DFT results

Task: estimate the LAK ΔSCF on r²SCAN geometries result for an O atom (of a hydroxyl; neighbours Ga at 1.89 Å (which has 4 O), Ga at 2.00 Å (5 O); H at 0.967 Å; 0.97 Å from the defect) at interstitial H (charge +1; as a hydroxyl; nearest metals Ga at 2.5 Å, Ga at 2.5 Å, Ga at 2.7 Å, Ga at 2.8 Å and Ga at 3.1 Å) in amorphous InGaO_x (In/Ga = 1/5) (remark: a learned potential made the glass; without the cell's charged background, about 0.2 eV higher per unit of positive charge).
Answer: core-level O 1s binding-energy shift (relative to its element's mean in the defect-free film) 1.82 eV

Q: What does optB88-vdW//rev-vdW-DF2 give for H atom transfer from adsorbed SiH2I to the Si-terminated CoSi2(111) surface, leaving SiHI* (remark: not checked against measurements)?
A: The reaction energy (each species adsorbed separately) is -0.21 eV.

Task: estimate the HSE06-D3(BJ)//r²SCAN+rVV10 result for the reaction Li* + F* + Hacac(g) → Li(acac)* + HF(g) at a top Li atom (originally bonded to 5 F) on (100)-oriented LiF surface (1.18 nm² supercell) (remark: not checked against measurements).
Answer: reaction energy of the ligand's uptake 0.81 eV

Task: estimate the r²SCAN-D4//ωB97X-D3(BJ) result for the gas-phase dissociative ionization e⁻ + SnMe → Sn + CH3⁺ + 2 e⁻ (remark: not checked against measurements; an atom's spin-orbit lowering may be too small).
Answer: thermochemical threshold energy at 0 K 12.26 eV

Task: estimate the rev-vdW-DF2//r²SCAN+rVV10 result for the reaction O-MoOCl3* + H2O → O-MoOCl2(OH)* + HCl (co-reactant's ligand exchange; following O-H* + MoOCl4 → O-MoOCl3* + HCl; the grafted Mo is bonded to one O of the surface) on α-cristobalite SiO2(101) with 4.9 single silanols per nm² (1.63 nm² cell) (remark: not checked against measurements).
Answer: adsorption energy before reaction (negative if bound) -0.84 eV, reaction energy (from the separated reactants to the separated products) 0.19 eV, reaction energy (from the separated reactants to the separated products, at the best site found) -0.11 eV, reaction energy (from the separated reactants to the adsorbed products, before desorption) -0.33 eV and desorption energy of the gaseous product 0.52 eV

Task: estimate the DFT-LDA result for TiO2:Al (rutile, 2 Al_Ti + 1 V_O in 16 f.u.) ((001) film, biaxial strain η = +2%, minimum-energy configuration among those sampled, Cm space group, ideal rutile coordinates with a ≤ b, single domain, strain-clamped, at 0 K) (remark: the same calculation in r2SCAN+rVV10 missed its lab check; the rutile cell can't hold a distortion that may lower it; a very soft mode makes the permittivity uncertain normal to the film; the cell is polar, so this may be a frozen ferroelectric's response; undoped rutile TiO2 comes out much too soft).
Answer: lowest principal static permittivity 77.4, middle principal static permittivity 317 and highest principal static permittivity 660

Task: estimate the harmonic transition-state theory on r²SCAN+rVV10//rev-vdW-DF2 result for the surface reaction AlH(CH3)2I* + TiI3* → Ti(CH3)I3* + AlH(CH3)I* on the Al-terminated γ-TiAl(110) surface (remark: the same calculation in rev-vdW-DF2 missed its lab check on barriers; the energy of spin polarization is rev-vdW-DF2's; only an estimate, as no saddle converged; the slab's lower magnetic state isn't used).
Answer: log10 of the backward rate constant in s⁻¹ (300 °C, per site at unit coverages) 9.7

Task: estimate the transition-state theory on ωB97M-V//PBE0-D3(BJ) result for the gas-phase reaction SiH3(CF3) → SiH2 + CHF3 (remark: not checked against measurements).
Answer: log10 of the high-pressure rate constant in s⁻¹ (200 °C) -20.1, log10 of the high-pressure rate constant in s⁻¹ (300 °C) -14.2 and log10 of the high-pressure rate constant in s⁻¹ (400 °C) -10.0

Q: What does PBEsol on r²SCAN+rVV10 geometries give for anatase TiO2 with 1 Pb for Ti and 1 O vacancy in 8 formula units (lowest arrangement found, stress-free, space group Cm, the ideal anatase cell's axes a ≤ b) (remark: not checked against measurements; the anatase cell is partly reconstructed)?
A: The mean Born effective charge of Ti along a is 6.07 e, the mean Born effective charge of Ti along b is 5.35 e, the mean Born effective charge of Ti along c is 5.37 e, the mean Born effective charge of Pb along a is 3.78 e, the mean Born effective charge of Pb along b is 2.80 e and the mean Born effective charge of Pb along c is 3.57 e.

Task: estimate the ωB97M-V//ωB97X-D3(BJ) result for gaseous IrO2(OH) (name: hydroxodioxoiridium).
Answer: O 2p share of the extra electron's orbital in the relaxed anion 53 %, Ir 5d share of the extra electron's orbital in the relaxed anion 46 % and root-mean-square radius of the extra electron's orbital in the relaxed anion 1.4 Å

Q: What does PBE0-D3(BJ)//ωB97X-D3(BJ) give for gaseous triaz (name: the neutral radical of the 1,3-diisopropyltriazenido ligand) (remark: this method's mean absolute error is over its lab check's limit)?
A: The adiabatic electron affinity is 1.69 eV.

Q: What does LDA + Kubo-Greenwood on PBEsol geometries give for a random distribution of nitrogen vacancies in tetragonal W2N (space group I41/amd, no. 141) (N-site fraction 19%, overall site fraction 6.2/100, no phonons, direction-averaged) (remark: not checked against measurements)?
A: The residual resistivity is 66.3 μΩ cm and the residual resistivity per defect concentration is 11 μΩ cm per % of sites.

Task: estimate the RPBE//rev-vdW-DF2 result for cyclo-CCCHCHCHCH_ads at the Mo(111) surface (remark: the same calculation in rev-vdW-DF2 missed its lab check).
Answer: formation energy (against CH4(g) and H2(g)) 7.08 eV

Q: What does optB88-vdW//rev-vdW-DF2 give for the reaction RuF4* → RuF3* + F* on Al-terminated RuAl(100) (remark: this method puts whole depositions too far uphill)?
A: The reaction energy (each species adsorbed separately) is 0.16 eV.

Task: estimate the scalar-relativistic CCSD(T) result for an isolated pair of neutral Nb and I atoms (lowest electronic state found, head-on collision, by centre-of-mass energy) (remark: not checked against measurements).
Answer: distance of closest approach (at 1 eV) 2.037 Å, distance of closest approach (at 3 eV) 1.955 Å, distance of closest approach (at 10 eV) 1.779 Å, distance of closest approach (at 30 eV) 1.552 Å, distance of closest approach (at 100 eV) 1.251 Å and distance of closest approach (at 300 eV) 0.970 Å

Q: What does rev-vdW-DF2 give for the reaction CH2C(O)CHC(CH)O* + O* → CH2C(O)CHC(C)O* + OH* on Ru(0001)?
A: The C-H distance in the transition state (breaking bond) is 1.47 Å, the H-O distance in the transition state (forming bond) is 1.27 Å, the magnitude of the transition state's imaginary frequency (rigid slab) is 1635 cm-1, the net Bader charge on the adsorbate in the transition state is -2.00 e and the zero-point correction to the forward barrier is -0.14 eV.

Q: What does r2SCAN meta-GGA give for an O atom (bonded to 2 In and 2 Zn; 3.05 Å from the defect) at interstitial H (charge -1; as a hydroxyl; nearest metals Ga at 2.5 Å, In at 2.8 Å, Zn at 2.8 Å, Zn at 3.2 Å and Ga at 3.3 Å) in a-In–Ga–Zn–O with cation ratio In:Ga:Zn = 3:1:2 (remark: such values missed their lab check; a learned potential made the glass; it may ionize in a larger cell; metals trap two of the electrons, and in HSE06 such forms are almost never as stable as charge +1)?
A: The quadrupole coupling C_Q of ¹⁷O is -2.16 MHz and the field-gradient asymmetry η is 0.22.

Q: What does r²SCAN+rVV10 give for the reaction Si-N + HF → Si-F + H-N of one molecule with one Si-N bond in Si44N62H26 supercell representing amorphous SiN:H with 20 at% H (one typical site: 1.76 Å bond, attacked Si with 4 N neighbors, leaving N with 1 H and 2 Si neighbors, angles to the bond 103° and 121°) (remark: the glass is a bond-switching model; the attacked bond doesn't fully break)?
A: The zero-point correction to the transition-state energy (relative to the free gas and the empty glass) is 0.05 eV and the zero-point correction to the reaction energy (from the free gas and the empty glass) is 0.16 eV.

Q: What does ωB97M-V//PBE0-D3(BJ) give for the gas-phase reaction Al(CH3O)Cl2 → AlCl2 + CH3O (remark: not checked against measurements)?
A: The reaction enthalpy at 298 K is 469.3 kJ/mol.

Task: estimate the LAK on r²SCAN geometries result for a Ga atom (bonded to 4 O; to 5 O without the defect; 3.73 Å from the defect) at an O vacancy (charge 0; the missing O was bonded to 3 In and 1 Zn; nearest metals In at 1.9 Å, In at 2.0 Å, In at 2.4 Å, Zn at 2.7 Å and Ga at 3.6 Å) in a-In–Ga–Zn–O with cation ratio In:Ga:Zn = 4:1:1 (remark: such values missed their lab check; a learned potential made the glass; it may ionize in a larger cell).
Answer: quadrupole coupling C_Q of ⁷¹Ga -21.5 MHz

Q: What does PBEsol on r²SCAN geometries give for Cu_Ta in a-Ta4N (sample mean, one value per site) (remark: not checked against measurements; a learned potential made the glass; some hops differ from the host atom's; sites were chosen for an easy hop of the host's atom)?
A: The binding energy to a neighbouring Ta vacancy (positive if they attract) is -0.09 eV and the activation energy of the vacancy hop relative to Ta's own (barrier difference less binding) is -0.11 eV.

Q: What does HSE06 (relaxed in HSE06) give for interstitial hydrogen in amorphous indium gallium oxide (In:Ga = 3:1) (Δμ = 0 relative to ½H2, EF = CBM, sample 4 with 180 atoms) (remark: a learned potential made the glass; not checked against measurements)?
A: The formation energy at the most stable site (charge +1) is -1.17 eV, the formation energy at the most stable site (charge -1, counting only the hydride at -1) is 0.96 eV and the formation energy at the most stable site (charge -1, as a hydroxyl beside two trapped electrons) is 0.52 eV.

Q: What does r²SCAN+rVV10 give for a free-standing (112) film of 16 cation layers cut from tetragonal (P42/nmc) ZrO2 (indexed on a 3.6 × 3.6 × 5.2 Å cell, bare) (remark: not checked against measurements)?
A: The mean bond length of O bound to 2 cations (at the surface) is 2.04 Å, the mean Bader charge of O bound to 2 cations (at the surface) is -1.26 e, the mean bond length of O bound to 3 cations (at the surface) is 2.13 Å and the mean Bader charge of O bound to 3 cations (at the surface) is -1.32 e.

Q: What does ωB97M(2)//PBE0-D3(BJ) give for the gas-phase reaction Al(tBu)Cl2 → AlHCl2 + Me2C=CH2 (remark: the same calculation in ωB97M-V missed its lab check)?
A: The activation enthalpy at 298 K (one step) is 156.3 kJ/mol.

Task: estimate the HSE06+D3(BJ)//r²SCAN+rVV10 result for Sb2 cluster adsorbed on monolayer WSe2 (lowest-energy structure found, unreacted with the surface) (remark: the same calculation in r2SCAN+rVV10 missed its lab check).
Answer: binding energy per atom against isolated adatoms (positive if bound) 1.27 eV, energy to detach one atom as an isolated adatom 2.55 eV and binding energy per atom against free atoms (positive if bound) 1.77 eV

Q: What does rev-vdW-DF2//r²SCAN+rVV10 give for the etch step F2(g) → F (on a further Ge) + F (on a further Si), with the surface's Ge-Si parted (the first reaction of F2 near the Si-Ge back bond of (*Ge)SiF3; once the site has reacted with 2 F2) on Si0.5Ge0.5(100)-2×1 capped with one F per dimer atom (at a site where one Ge atom starts bonded to Si at 2.36, Ge at 2.43, Ge at 2.44, Ge at 2.45 Å, 1.22 nm² cell) (remark: not checked against measurements; one random arrangement of the alloy)?
A: The adsorption energy before reaction (negative if bound) is -0.09 eV and the reaction energy (from the separated reactants to the product) is -7.17 eV.

Task: estimate the LC-ωPBE-D3(BJ)/SMD//B3LYP-D4 with no outer waters result for the aqueous conversion of [Co(C5H5N)(H2O)5]²⁺ (octahedral, quartet, ligand bound by 1 ring N) to [Co(C5H5N)(H2O)4]²⁺ (trigonal bipyramidal, quartet, ligand bound by 1 ring N) (balanced by liquid water; ligand, in any protonation state: pyridine) (remark: not checked against measurements).
Answer: standard Gibbs energy change at 25 °C 13.9 kJ/mol

Q: What does detailed balance with unit sticking on optB88-vdW//rev-vdW-DF2 give for BH3/Rh(211) (remark: the same calculation in rev-vdW-DF2 missed its lab check on binding energies)?
A: The log10 of the desorption rate constant in s⁻¹ (200 °C) is -10.2, the log10 of the desorption rate constant in s⁻¹ (300 °C) is -5.5 and the log10 of the desorption rate constant in s⁻¹ (400 °C) is -2.2.

Task: estimate the r²SCAN + Boltzmann transport with a constant mean free path result for orthorhombic La3Pd5Si (space group Imma, no. 74) (r2SCAN-relaxed structure, a < c < b) (remark: this method missed its lab check).
Answer: ordinary weak-field Hall coefficient at 295 K (negative if electron-like) (field along a) -8.71 ×10⁻¹⁰ m³/C, ordinary weak-field Hall coefficient at 295 K (negative if electron-like) (field along b) -2.78 ×10⁻¹⁰ m³/C, ordinary weak-field Hall coefficient at 295 K (negative if electron-like) (field along c) -3.77 ×10⁻¹⁰ m³/C and ordinary weak-field Hall coefficient at 295 K (negative if electron-like) (averaged over directions) -5.08 ×10⁻¹⁰ m³/C

Q: What does PBE0-D3(BJ)//ωB97X-D3(BJ) give for the gas-phase DEA pathway of Si(SiH3)3 with Si(SiH3)2⁻ as the ionic fragment and SiH3 as the neutral fragment (remark: not checked against measurements)?
A: The thermochemical threshold energy at 0 K is 0.65 eV.

Q: What does transition-state theory on PBE0-D3(BJ) give for the gas-phase reaction Be(OtBu)2 → Be(OH)(OtBu) + Me2C=CH2 (remark: not checked against measurements)?
A: The log10 of the high-pressure rate constant in s⁻¹ (200 °C) is -14.0, the log10 of the high-pressure rate constant in s⁻¹ (300 °C) is -9.1 and the log10 of the high-pressure rate constant in s⁻¹ (400 °C) is -5.6.

Q: What does CCSD(T)//ωB97X-D3(BJ) give for the gas-phase dissociative ionization e⁻ + TeH(NMe2) → Te(NMe2) + H⁺ + 2 e⁻ (remark: not checked against measurements)?
A: The thermochemical threshold energy at 0 K is 16.15 eV.